First-principles data

Formula  System  Theory  Remark  Energy barrier for the domain wall to step through the defect in the easier direction [eV]  Migration barrier for the domain-wall step through the defect, harder direction [eV]  Largest overall uphill energy for the domain wall to get past the defect, easier of the two directions [eV]  Maximum cumulative energy rise as the domain wall passes the defect, harder direction [eV]  ΔE‡ for motion of the undefected domain wall, same area of wall [eV]
Sr substituting for Pb at the 180° domain wall on (110) in tetragonal PbTiO$_{3}$  coherently strained on SrTiO$_{3}$, defect in the 0 charge state at (0, 0, 0) of the non-polar reference cell, areal defect density on the wall 1/91 Å⁻²  PBEsol on r2SCAN+rVV10 geometries  not checked against measurements  0.284  0.285  0.407  0.407  0.330